Relaxed structures from a DFT study of the reaction N-H* + Ga(NMe2)3 → N-Ga(NMe2)2* + HNMe2 (first ligand exchange) on β-Si3N4(0001) with 6.0 NH2 and 6.0 NH per nm²

They can include metastable forms, forms that only their symmetry keeps from distorting, and reference structures, such as a clean host or a free molecule. Many lattices were held, and may come from another functional. Learned potentials proposed many of the starting structures, and made any amorphous part.

A slab (6 C, 1 Ga, 63 H, 72 N and 45 Si atoms), relaxed in r2SCAN+rVV10 with the first 60 atoms held:
187
Lattice="13.1581 0 0 -6.5791 11.3953 0 0 0 25" pbc="T T F"
H 10.907 0.976 6
H 6.859 1.361 6
H 1.971 1.461 6
H 4.328 4.775 6
H 0.28 5.159 6
H 8.55 5.26 6
H -2.251 8.573 6
H 6.859 8.958 6
H 1.971 9.058 6
H 4.546 1.866 6.36
H -0.657 2.727 6.36
H 9.268 3.005 6.359
H -2.033 5.664 6.36
H 5.922 6.525 6.36
H 2.69 6.803 6.359
H 4.546 9.463 6.36
H -0.657 10.323 6.36
H -3.89 10.602 6.359
N 8.772 0 7.197
Si 10.487 0.212 7.197
Si 7.731 1.378 7.197
Si 1.52 2.207 7.197
N -0.203 2.392 7.197
N 4.609 2.426 7.197
N 8.752 2.779 7.197
N 2.193 3.798 7.197
Si 3.908 4.011 7.197
Si 1.152 5.177 7.197
Si 8.099 6.006 7.197
N -1.97 6.225 7.197
N 6.376 6.19 7.197
N 2.173 6.577 7.197
N -4.386 7.597 7.197
Si -2.672 7.809 7.197
Si 7.731 8.975 7.197
Si 1.52 9.804 7.197
N -0.203 9.989 7.197
N 4.609 10.023 7.197
N -4.406 10.375 7.197
N 4.386 0 8.649
N 10.985 1.02 8.649
N 1.97 1.372 8.649
N 6.782 1.406 8.649
Si 5.059 1.591 8.649
Si -1.152 2.42 8.649
Si 9.251 3.586 8.649
N -2.193 3.798 8.649
N 4.406 4.818 8.649
N 0.203 5.205 8.649
N 8.549 5.171 8.649
Si -1.52 5.39 8.649
Si 5.427 6.218 8.649
Si 2.672 7.384 8.649
N 4.386 7.597 8.649
N -2.173 8.617 8.649
N 1.97 8.969 8.649
N 6.782 9.003 8.649
Si 5.059 9.188 8.649
Si -1.152 10.017 8.649
Si -3.908 11.183 8.649
N 8.77 0 10.115
Si 10.488 0.207 10.099
Si 7.739 1.392 10.1
Si 1.506 2.208 10.102
N -0.218 2.394 10.095
N 4.615 2.409 10.097
N 8.759 2.794 10.094
N 2.193 3.798 10.127
Si 3.913 3.995 10.1
Si 1.158 5.186 10.102
Si 8.087 6.008 10.1
N -1.959 6.213 10.095
N 6.362 6.189 10.094
N 2.182 6.589 10.093
N -4.385 7.597 10.123
Si -2.665 7.797 10.102
Si 7.74 8.985 10.101
Si 1.506 9.807 10.093
N -0.219 9.984 10.1
N 4.612 10.01 10.101
N -4.4 10.391 10.096
N 10.972 1.021 11.542
Si 2.674 7.396 11.549
N 1.966 8.975 11.546
N 1.958 1.38 11.556
N 6.795 1.414 11.551
Si 5.079 1.582 11.559
Si -1.164 2.411 11.557
Si 9.248 3.605 11.555
N -2.191 3.804 11.65
N 4.409 4.797 11.553
N 0.219 5.222 11.558
N 8.533 5.178 11.552
Si -1.502 5.39 11.559
Si 5.418 6.199 11.552
N 4.391 7.592 11.648
N -2.175 8.599 11.555
N 6.798 9.004 11.559
Si 5.079 9.183 11.555
Si -1.163 9.995 11.566
Si -3.909 11.202 11.556
N -2.188 11.389 11.656
N -0.16 2.404 12.941
N 4.586 2.45 12.944
N 8.741 2.741 12.936
N 6.425 6.207 12.934
N -2.003 6.26 12.941
N 2.189 6.524 12.943
N 4.59 10.073 12.932
N -4.412 10.335 12.942
Si 10.485 0.246 13.016
Si 7.724 1.371 13.012
Si 1.537 2.208 13.023
Si 3.903 4.012 13.016
Si 1.144 5.16 13.022
Si 8.122 6.002 13.019
Si -2.677 7.828 13.027
Si 7.74 8.961 13.013
Si 1.536 9.844 12.977
N -0.154 9.972 12.955
N 8.781 0.009 13.113
N 2.196 3.8 13.172
N 8.769 7.592 13.164
H 4.19 1.82 13.643
H 9.492 2.692 13.626
H -0.511 3.057 13.642
H -2.4 5.627 13.636
H 2.981 6.403 13.581
H -3.642 10.273 13.613
H 6.023 6.796 13.658
H -0.521 10.582 13.685
H 4.953 9.645 13.778
H 1.762 7.975 14.309
N 10.847 1.116 14.444
N 2.116 1.393 14.43
N 4.333 4.925 14.416
N 0.157 5.106 14.436
N 8.678 5.188 14.431
N -2.303 8.738 14.432
H 3.072 8.917 14.376
N 2.052 8.954 14.436
N 6.789 1.257 14.455
N 6.764 8.976 14.464
H 1.845 0.431 14.574
H 8.383 4.238 14.605
H 5.314 5.062 14.614
H -0.496 5.868 14.571
H 11.799 1.33 14.698
H 6.155 2.012 14.679
H -1.358 8.867 14.791
H 6.578 9.893 14.855
H 10.266 0.825 15.231
H 7.373 1.007 15.249
H 7.129 8.387 15.203
H -2.926 8.527 15.201
H 2.075 1.929 15.286
H 3.821 4.689 15.256
H 0.677 4.934 15.289
H 8.73 5.735 15.279
H 4.011 7.527 15.659
Ga 1.663 9.376 16.402
H 4.412 10.235 16.441
H -0.835 11.164 16.388
N -0.199 9.171 16.623
C 3.88 7.459 16.745
H -2.115 10.024 16.781
N 2.496 11.07 16.754
H -1.629 7.634 16.857
H 4.048 6.4 17.011
C -1.063 10.277 16.985
H 0.065 7.133 17.055
C -0.645 7.942 17.25
N 2.57 7.89 17.163
H 4.709 8.027 17.217
C 3.874 10.845 17.175
H 10.994 0.407 17.266
H 7.392 0.749 17.448
C 8.433 0.556 17.719
H 8.953 1.526 17.755
H -1.007 10.547 18.056
H 3.961 10.338 18.153
H -0.761 8.031 18.346
C 2.437 7.746 18.597
H 8.433 0.16 18.752
H 2.523 6.688 18.902
H 1.462 8.105 18.939
H 3.212 8.298 19.164

A slab (4 C, 1 Ga, 56 H, 71 N and 45 Si atoms), relaxed in r2SCAN+rVV10 with the first 60 atoms held:
177
Lattice="13.1581 0 0 -6.5791 11.3953 0 0 0 25" pbc="T T F"
H 10.907 0.976 6
H 6.859 1.361 6
H 1.971 1.461 6
H 4.328 4.775 6
H 0.28 5.159 6
H 8.55 5.26 6
H -2.251 8.573 6
H 6.859 8.958 6
H 1.971 9.058 6
H 4.546 1.866 6.36
H -0.657 2.727 6.36
H 9.269 3.005 6.359
H -2.033 5.664 6.36
H 5.922 6.525 6.36
H 2.689 6.803 6.359
H 4.546 9.463 6.36
H -0.657 10.323 6.36
H -3.89 10.602 6.359
N 8.772 0 7.197
Si 10.487 0.212 7.197
Si 7.731 1.379 7.197
Si 1.52 2.207 7.197
N -0.203 2.392 7.197
N 4.609 2.426 7.197
N 8.752 2.779 7.197
N 2.193 3.798 7.197
Si 3.908 4.011 7.197
Si 1.152 5.177 7.197
Si 8.099 6.006 7.197
N -1.97 6.225 7.197
N 6.376 6.191 7.197
N 2.173 6.577 7.197
N -4.386 7.597 7.197
Si -2.672 7.809 7.197
Si 7.731 8.975 7.197
Si 1.52 9.804 7.197
N -0.203 9.989 7.197
N 4.609 10.023 7.197
N -4.406 10.375 7.197
N 4.386 0 8.649
N 10.985 1.02 8.649
N 1.97 1.372 8.649
N 6.783 1.406 8.649
Si 5.059 1.591 8.649
Si -1.152 2.42 8.649
Si 9.251 3.586 8.649
N -2.193 3.799 8.649
N 4.406 4.818 8.649
N 0.203 5.205 8.649
N 8.549 5.171 8.649
Si -1.52 5.389 8.649
Si 5.427 6.218 8.649
Si 2.672 7.384 8.649
N 4.386 7.597 8.649
N -2.173 8.617 8.649
N 1.97 8.969 8.649
N 6.782 9.003 8.649
Si 5.059 9.188 8.649
Si -1.152 10.017 8.649
Si -3.908 11.183 8.649
N 8.776 0 10.136
Si 10.495 0.196 10.098
Si 7.738 1.389 10.106
Si 1.507 2.213 10.1
N -0.222 2.392 10.099
N 4.624 2.412 10.096
N 8.765 2.791 10.101
N 2.192 3.802 10.122
Si 3.914 3.994 10.098
Si 1.158 5.191 10.099
Si 8.087 6.01 10.1
N -1.964 6.214 10.093
N 6.363 6.183 10.091
N 2.17 6.595 10.093
N -4.387 7.597 10.124
Si -2.668 7.801 10.102
Si 7.74 8.989 10.104
Si 1.502 9.803 10.108
N -0.222 9.994 10.093
N 4.615 10.006 10.085
N -4.403 10.394 10.097
Si 5.414 6.19 11.546
N 6.792 9.007 11.55
Si 5.08 9.138 11.514
Si -1.176 10.013 11.549
N 4.377 0.01 11.644
N 11.012 0.981 11.573
N 1.95 1.393 11.554
N 6.807 1.416 11.567
Si 5.084 1.588 11.562
Si -1.16 2.411 11.562
Si 9.247 3.611 11.557
N 4.417 4.787 11.551
N 0.211 5.218 11.554
N 8.533 5.185 11.561
Si -1.509 5.397 11.557
Si 2.653 7.408 11.554
N 4.377 7.568 11.616
N -2.185 8.611 11.552
N 1.939 8.979 11.566
Si -3.922 11.209 11.559
N -2.19 3.801 11.657
N 4.573 2.454 12.946
N 8.757 2.72 12.932
N 6.412 6.222 12.935
N -2.037 6.272 12.927
N 2.172 6.53 12.938
N -0.167 10.027 12.917
N 4.505 9.96 12.878
N -4.463 10.365 12.933
Si 10.474 0.135 12.981
Si 7.73 1.355 13.042
Si 1.552 2.212 13.027
N -0.166 2.422 12.971
Si 3.899 4.024 13.015
Si 1.148 5.17 13.009
Si 8.109 6.035 13.015
Si -2.703 7.854 13.027
Si 7.679 9 13.056
Si 1.512 9.793 13.059
N 2.194 3.81 13.154
N 8.748 7.626 13.189
N 2.21 11.392 13.211
H 4.164 1.812 13.626
H -0.438 3.198 13.586
H -2.411 5.638 13.631
H 2.93 6.48 13.619
H 6.062 6.916 13.597
H 4.163 9.31 13.581
H 9.323 2.948 13.74
H -3.836 10.497 13.722
H -0.559 10.605 13.656
H 12.078 1.33 14.17
N 4.328 4.938 14.418
N 0.132 5.076 14.409
N 8.636 5.185 14.438
N -2.234 8.721 14.437
N 6.674 9.003 14.444
N 11.334 0.667 14.462
N 6.778 1.321 14.461
N 2.136 1.44 14.452
N 1.879 9.01 14.518
H 6.056 1.998 14.646
H 5.308 5.142 14.562
H -0.51 5.844 14.561
H 1.73 8.014 14.578
H -1.25 8.853 14.631
H 8.136 4.333 14.663
H 1.57 0.703 14.89
H 2.666 9.329 15.099
H 10.753 1.123 15.16
H 2.308 2.137 15.168
H 7.109 8.423 15.158
H 7.124 0.842 15.278
H 3.875 4.655 15.277
H 0.622 4.837 15.263
H 8.683 5.78 15.257
H -2.752 8.502 15.277
Ga 5.734 10.405 15.334
H 4.672 7.656 15.646
N 4.22 9.631 16.194
N -6.176 11.377 16.38
C 4.311 8.218 16.513
H -4.816 9.786 16.46
H -0.724 1.746 16.588
H 3.319 7.818 16.779
H 10.173 0.046 17.071
C 0.044 1.169 17.114
C -5.119 10.655 17.052
H 0.916 1.838 17.234
H -4.224 11.289 17.174
C 3.676 10.375 17.313
H 4.98 7.998 17.367
H 2.664 10.02 17.564
H -0.333 0.963 18.133
H -5.399 10.303 18.062
H 4.287 10.296 18.231

A slab (4 C, 1 Ga, 56 H, 71 N and 45 Si atoms), relaxed in r2SCAN+rVV10 with the first 60 atoms held:
177
Lattice="13.1581 0 0 -6.5791 11.3953 0 0 0 25" pbc="T T F"
H 10.907 0.976 6
H 6.859 1.361 6
H 1.971 1.461 6
H 4.328 4.775 6
H 0.28 5.159 6
H 8.55 5.26 6
H -2.251 8.573 6
H 6.859 8.958 6
H 1.971 9.058 6
H 4.546 1.866 6.36
H -0.657 2.727 6.36
H 9.269 3.005 6.359
H -2.033 5.664 6.36
H 5.922 6.525 6.36
H 2.689 6.803 6.359
H 4.546 9.463 6.36
H -0.657 10.323 6.36
H -3.89 10.602 6.359
N 8.772 0 7.197
Si 10.487 0.212 7.197
Si 7.731 1.379 7.197
Si 1.52 2.207 7.197
N -0.203 2.392 7.197
N 4.609 2.426 7.197
N 8.752 2.779 7.197
N 2.193 3.798 7.197
Si 3.908 4.011 7.197
Si 1.152 5.177 7.197
Si 8.099 6.006 7.197
N -1.97 6.225 7.197
N 6.376 6.191 7.197
N 2.173 6.577 7.197
N -4.386 7.597 7.197
Si -2.672 7.809 7.197
Si 7.731 8.975 7.197
Si 1.52 9.804 7.197
N -0.203 9.989 7.197
N 4.609 10.023 7.197
N -4.406 10.375 7.197
N 4.386 0 8.649
N 10.985 1.02 8.649
N 1.97 1.372 8.649
N 6.783 1.406 8.649
Si 5.059 1.591 8.649
Si -1.152 2.42 8.649
Si 9.251 3.586 8.649
N -2.193 3.799 8.649
N 4.406 4.818 8.649
N 0.203 5.205 8.649
N 8.549 5.171 8.649
Si -1.52 5.389 8.649
Si 5.427 6.218 8.649
Si 2.672 7.384 8.649
N 4.386 7.597 8.649
N -2.173 8.617 8.649
N 1.97 8.969 8.649
N 6.782 9.003 8.649
Si 5.059 9.188 8.649
Si -1.152 10.017 8.649
Si -3.908 11.183 8.649
Si 10.494 0.191 10.099
Si 7.74 1.384 10.087
Si 1.505 2.21 10.103
N -0.222 2.394 10.09
N 4.612 2.414 10.09
N 8.75 2.793 10.094
N 2.195 3.8 10.124
Si 3.913 4.002 10.101
Si 1.16 5.187 10.098
Si 8.089 6.007 10.105
N -1.961 6.214 10.093
N 6.364 6.188 10.095
N 2.186 6.583 10.086
N -4.377 7.597 10.142
Si -2.654 7.804 10.109
Si 7.74 8.983 10.103
Si 1.499 9.799 10.102
N -0.224 9.997 10.111
N 4.625 10.004 10.099
N -4.399 10.386 10.093
N 2.193 11.39 10.125
N 6.784 1.412 11.534
Si 5.063 1.578 11.536
Si -1.183 2.407 11.538
N 0.211 5.211 11.546
Si -1.506 5.372 11.545
Si 2.671 7.391 11.546
N 1.945 8.959 11.546
Si -3.921 11.208 11.547
N 4.376 0.003 11.64
N 10.986 0.993 11.551
N 1.94 1.383 11.558
Si 9.229 3.598 11.559
N 10.944 3.793 11.631
N 4.435 4.779 11.563
N 8.526 5.176 11.567
Si 5.426 6.199 11.561
N 4.391 7.586 11.644
N -2.145 8.603 11.57
N 6.808 9.003 11.565
Si 5.084 9.173 11.562
Si -1.138 10.023 11.611
N -0.202 2.441 12.918
N 4.548 2.42 12.945
N 8.737 2.702 12.943
N -2.02 6.226 12.928
N 6.437 6.234 12.944
N 2.2 6.474 12.908
N 4.574 10.029 12.947
N -4.395 10.318 12.92
Si 10.491 0.206 13.015
Si 7.749 1.306 12.954
Si 1.477 2.203 13.034
Si 3.885 4.007 13.016
Si 1.146 5.133 13.006
Si 8.131 6.018 13.032
Si -2.651 7.809 13.011
Si 7.738 8.964 13.032
Si 1.511 9.774 13.021
N -0.176 10.082 13.017
N 2.192 3.771 13.15
N -4.354 7.61 13.222
N 2.207 11.364 13.155
H 4.135 1.759 13.604
H 9.518 2.617 13.599
H -0.535 3.119 13.604
H -2.448 5.595 13.607
H 2.969 6.402 13.578
H 6.092 6.917 13.62
H 4.1 9.41 13.613
H -3.824 10.556 13.723
H 5.968 2.005 14.225
H 1.938 7.901 14.291
N 10.904 1.123 14.421
N 6.685 1.286 14.373
N 4.335 4.9 14.419
N 0.156 5.054 14.413
N 8.695 5.167 14.426
N 2.121 8.896 14.371
N 6.74 8.899 14.434
N 1.702 1.393 14.52
H 11.873 1.393 14.535
H 8.41 4.202 14.524
H 5.308 5.14 14.548
H -1 8.233 14.537
N -1.962 8.567 14.464
H 6.016 9.596 14.545
H 1.128 0.556 14.56
H -0.528 5.771 14.596
Ga -0.834 10.757 14.723
H 2.646 1.098 14.795
H 7.203 1.523 15.216
H 1.649 9.236 15.219
H 10.532 0.742 15.282
H 3.893 4.609 15.281
H 0.607 4.718 15.252
H 8.614 5.671 15.299
H -2.456 8.217 15.282
H 7.202 8.684 15.306
N 4.127 0.134 15.487
H -3.748 9.847 15.532
H 8.495 0.083 15.884
H 4.985 2.029 15.958
N 0.279 10.203 16.207
C -3.37 10.632 16.187
C 4.46 1.2 16.437
H -4.24 11.201 16.544
C 1.319 11.075 16.708
H 3.534 1.618 16.857
H -1.066 8.76 16.944
H -2.922 10.148 17.07
H 7.526 0.528 17.321
H 5.075 0.852 17.284
C -0.305 9.458 17.301
H 2.015 10.514 17.353
H 0.465 8.862 17.819
H -0.779 10.094 18.073

A slab (4 C, 1 Ga, 56 H, 71 N and 45 Si atoms), relaxed in r2SCAN+rVV10 with the first 60 atoms held:
177
Lattice="13.1581 0 0 -6.5791 11.3953 0 0 0 25" pbc="T T F"
H 10.907 0.976 6
H 6.859 1.361 6
H 1.971 1.461 6
H 4.328 4.775 6
H 0.28 5.159 6
H 8.55 5.26 6
H -2.251 8.573 6
H 6.859 8.958 6
H 1.971 9.058 6
H 4.546 1.866 6.36
H -0.657 2.727 6.36
H 9.268 3.005 6.359
H -2.033 5.664 6.36
H 5.922 6.525 6.36
H 2.69 6.803 6.359
H 4.546 9.463 6.36
H -0.657 10.323 6.36
H -3.89 10.602 6.359
N 8.772 0 7.197
Si 10.487 0.212 7.197
Si 7.731 1.378 7.197
Si 1.52 2.207 7.197
N -0.203 2.392 7.197
N 4.609 2.426 7.197
N 8.752 2.779 7.197
N 2.193 3.798 7.197
Si 3.908 4.011 7.197
Si 1.152 5.177 7.197
Si 8.099 6.006 7.197
N -1.97 6.225 7.197
N 6.376 6.19 7.197
N 2.173 6.577 7.197
N -4.386 7.597 7.197
Si -2.672 7.809 7.197
Si 7.731 8.975 7.197
Si 1.52 9.804 7.197
N -0.203 9.989 7.197
N 4.609 10.023 7.197
N -4.406 10.375 7.197
N 4.386 0 8.649
N 10.985 1.02 8.649
N 1.97 1.372 8.649
N 6.782 1.406 8.649
Si 5.059 1.591 8.649
Si -1.152 2.42 8.649
Si 9.251 3.586 8.649
N -2.193 3.798 8.649
N 4.406 4.818 8.649
N 0.203 5.205 8.649
N 8.549 5.171 8.649
Si -1.52 5.39 8.649
Si 5.427 6.218 8.649
Si 2.672 7.384 8.649
N 4.386 7.597 8.649
N -2.173 8.617 8.649
N 1.97 8.969 8.649
N 6.782 9.003 8.649
Si 5.059 9.188 8.649
Si -1.152 10.017 8.649
Si -3.908 11.183 8.649
Si 10.485 0.2 10.088
Si 7.734 1.385 10.097
Si 1.505 2.206 10.104
N -0.221 2.391 10.1
N 4.604 2.41 10.091
N 8.764 2.787 10.097
N 2.188 3.797 10.128
Si 3.907 3.997 10.099
Si 1.16 5.19 10.103
Si 8.086 6.009 10.099
N -1.959 6.214 10.094
N 6.359 6.184 10.096
N 2.181 6.592 10.099
N -4.383 7.596 10.12
Si -2.664 7.799 10.101
Si 7.744 8.986 10.099
Si 1.503 9.801 10.108
N -0.222 9.986 10.1
N 4.62 10.014 10.089
N -4.399 10.391 10.096
N 2.191 11.392 10.109
N 10.979 1.016 11.545
N 6.779 1.421 11.536
Si 9.254 3.608 11.546
N 6.802 8.997 11.549
Si 5.088 9.171 11.534
N 1.939 1.375 11.564
Si 5.064 1.586 11.554
Si -1.163 2.413 11.562
N -2.187 3.805 11.645
N 4.395 4.799 11.556
N 0.217 5.216 11.558
N 8.545 5.183 11.551
Si -1.499 5.391 11.553
Si 5.408 6.196 11.554
Si 2.659 7.406 11.566
N -2.173 8.597 11.557
N 1.951 8.977 11.565
Si -1.161 9.999 11.569
Si -3.918 11.196 11.563
N 4.384 7.593 11.65
N -2.197 11.39 11.658
Si 10.429 0.183 12.94
N 4.555 2.454 12.935
N 8.738 2.739 12.92
N 6.415 6.192 12.937
N -2.01 6.254 12.937
N 4.603 10.059 12.903
N -4.425 10.322 12.942
N 8.738 0.024 13.045
Si 7.696 1.385 13.003
Si 1.515 2.199 13.032
N -0.195 2.377 12.975
Si 3.877 4.02 13.017
Si 1.137 5.172 13.027
Si 8.11 6.01 13.008
N 2.155 6.546 12.958
Si -2.683 7.824 13.021
Si 7.712 8.954 13.028
Si 1.536 9.806 13.048
N -0.165 9.974 12.963
N 2.169 3.794 13.179
N 8.773 7.59 13.169
H 4.157 1.818 13.627
H -2.352 5.612 13.648
H 2.906 6.5 13.648
H 6.087 6.887 13.611
H 4.245 9.415 13.607
H -3.674 10.285 13.633
H -0.518 3.069 13.653
H -0.501 10.647 13.654
H 9.107 3.138 13.773
N 6.765 1.306 14.434
N 2.091 1.375 14.437
N 4.305 4.93 14.425
N 0.131 5.089 14.436
N -2.26 8.714 14.437
N 6.755 8.814 14.443
N 8.61 5.168 14.455
N 2.188 9.257 14.525
H 1.78 0.424 14.582
N 10.769 0.649 14.632
H 6.076 2.021 14.614
H 5.283 5.153 14.556
H -0.47 5.887 14.6
H -1.286 8.919 14.61
H 7.991 4.428 14.767
H 2.078 8.296 14.817
H 6.024 9.427 14.789
H 11.763 0.673 14.857
H 10.36 1.537 14.912
H 8.77 5.803 15.229
H 7.228 8.366 15.216
H 7.303 1.021 15.261
H 2.046 1.914 15.292
H 3.883 4.6 15.283
H 0.654 4.865 15.275
H -2.751 8.455 15.282
Ga 3.086 10.487 15.664
H 4.038 7.692 15.878
N 4.589 9.641 16.436
H 0.388 10.153 16.547
N 8.491 0.191 16.659
C 4.511 8.222 16.71
H 5.52 7.792 16.828
H 9.894 1.688 17.136
C 0.778 10.897 17.249
H 11.941 0.017 17.263
H 6.542 0.209 17.473
C 5.311 10.338 17.477
C 9.03 1.174 17.573
H 3.957 7.979 17.637
H 6.349 9.97 17.55
H 8.277 1.945 17.807
H 1.024 10.381 18.196
H 9.359 0.747 18.538
H 4.862 10.226 18.481

A slab (4 C, 1 Ga, 56 H, 71 N and 45 Si atoms), relaxed in r2SCAN+rVV10 with the first 60 atoms held:
177
Lattice="13.1581 0 0 -6.5791 11.3953 0 0 0 25" pbc="T T F"
H 10.907 0.976 6
H 6.859 1.361 6
H 1.971 1.461 6
H 4.328 4.775 6
H 0.28 5.159 6
H 8.55 5.26 6
H -2.251 8.573 6
H 6.859 8.958 6
H 1.971 9.058 6
H 4.546 1.866 6.36
H -0.657 2.727 6.36
H 9.268 3.005 6.359
H -2.033 5.664 6.36
H 5.922 6.525 6.36
H 2.69 6.803 6.359
H 4.546 9.463 6.36
H -0.657 10.323 6.36
H -3.89 10.602 6.359
N 8.772 0 7.197
Si 10.487 0.212 7.197
Si 7.731 1.378 7.197
Si 1.52 2.207 7.197
N -0.203 2.392 7.197
N 4.609 2.426 7.197
N 8.752 2.779 7.197
N 2.193 3.798 7.197
Si 3.908 4.011 7.197
Si 1.152 5.177 7.197
Si 8.099 6.006 7.197
N -1.97 6.225 7.197
N 6.376 6.19 7.197
N 2.173 6.577 7.197
N -4.386 7.597 7.197
Si -2.672 7.809 7.197
Si 7.731 8.975 7.197
Si 1.52 9.804 7.197
N -0.203 9.989 7.197
N 4.609 10.023 7.197
N -4.406 10.375 7.197
N 4.386 0 8.649
N 10.985 1.02 8.649
N 1.97 1.372 8.649
N 6.782 1.406 8.649
Si 5.059 1.591 8.649
Si -1.152 2.42 8.649
Si 9.251 3.586 8.649
N -2.193 3.798 8.649
N 4.406 4.818 8.649
N 0.203 5.205 8.649
N 8.549 5.171 8.649
Si -1.52 5.39 8.649
Si 5.427 6.218 8.649
Si 2.672 7.384 8.649
N 4.386 7.597 8.649
N -2.173 8.617 8.649
N 1.97 8.969 8.649
N 6.782 9.003 8.649
Si 5.059 9.188 8.649
Si -1.152 10.017 8.649
Si -3.908 11.183 8.649
N 8.775 0.001 10.127
Si 10.496 0.2 10.105
Si 7.739 1.389 10.101
Si 1.505 2.207 10.102
N -0.219 2.393 10.094
N 4.617 2.412 10.096
N 8.761 2.792 10.095
N 2.193 3.797 10.132
Si 3.915 3.998 10.102
Si 1.16 5.189 10.101
Si 8.085 6.006 10.101
N -1.963 6.212 10.094
N 6.36 6.189 10.094
N 2.182 6.588 10.093
N -4.387 7.597 10.13
Si -2.666 7.798 10.101
Si 7.738 8.988 10.102
Si 1.507 9.806 10.101
N -0.219 9.99 10.093
N 4.619 10.01 10.094
N -4.399 10.39 10.095
N 1.95 8.972 11.55
N 4.387 0.001 11.647
N 11.001 0.997 11.564
N 1.947 1.374 11.558
N 6.797 1.419 11.555
Si 5.079 1.587 11.558
Si -1.164 2.41 11.553
Si 9.244 3.602 11.556
N 10.963 3.799 11.649
N 4.413 4.799 11.556
N 0.216 5.22 11.555
N 8.53 5.175 11.556
Si -1.504 5.387 11.555
Si 5.415 6.206 11.554
Si 2.667 7.403 11.553
N 4.386 7.594 11.64
N -2.17 8.6 11.555
N 6.795 9.018 11.556
Si 5.074 9.18 11.553
Si -1.163 10.005 11.553
Si -3.91 11.198 11.557
N -0.156 2.455 12.939
N 4.566 2.453 12.94
N 8.749 2.722 12.938
N -2.02 6.249 12.937
N 6.42 6.221 12.936
N 2.175 6.531 12.936
N -0.159 10.007 12.934
N 4.551 10.031 12.936
N -4.4 10.319 12.938
Si 10.475 0.211 13.027
Si 7.727 1.352 13.019
Si 1.542 2.215 13.018
Si 3.902 4.026 13.021
Si 1.153 5.171 13.014
Si 8.114 6.009 13.018
Si -2.681 7.824 13.018
Si 7.725 8.96 13.018
Si 1.536 9.795 13.02
N 2.196 3.804 13.182
N -4.386 7.597 13.184
N 2.194 11.388 13.164
H 4.158 1.821 13.629
H 9.493 2.702 13.634
H -0.45 3.21 13.565
H -2.445 5.616 13.617
H 2.921 6.507 13.632
H 6.081 6.9 13.619
H 4.105 9.392 13.599
H -3.64 10.27 13.618
H -0.5 10.682 13.619
H 11.911 1.497 14.271
N 11 1.063 14.431
N 6.741 1.269 14.43
N 2.089 1.374 14.424
N 4.341 4.926 14.43
N 0.143 5.099 14.418
N 8.669 5.173 14.427
N -2.236 8.723 14.427
N 6.716 8.901 14.423
N 2.102 9.004 14.432
H 1.775 0.418 14.532
H -0.531 5.845 14.532
H 6.036 9.647 14.511
H 6.075 2 14.631
H 8.332 4.228 14.56
H 5.323 5.132 14.558
H -1.253 8.929 14.552
H 1.786 8.073 14.657
H 2.207 9.617 15.241
H 7.184 0.897 15.259
H 1.971 1.896 15.284
H 3.922 4.58 15.284
H 0.647 4.925 15.279
H 8.589 5.714 15.279
H -2.656 8.392 15.285
H 7.219 8.753 15.289
H -0.581 2.875 15.987
Ga 10.68 0.706 16.181
H 4.31 9.263 16.665
N 2.898 10.82 16.814
C -0.573 2.683 17.063
H 7.969 0.812 17.311
C 3.505 9.601 17.326
N 11.642 1.648 17.411
H 0.457 2.413 17.356
H 2.759 8.792 17.36
H -0.814 3.632 17.568
H 0.97 10.51 17.598
C 1.789 11.245 17.648
H 3.914 9.706 18.346
H 2.054 11.359 18.714
C 11.56 1.403 18.831
H 10.841 0.609 19.043
H -0.627 1.096 19.25
H 11.24 2.303 19.381
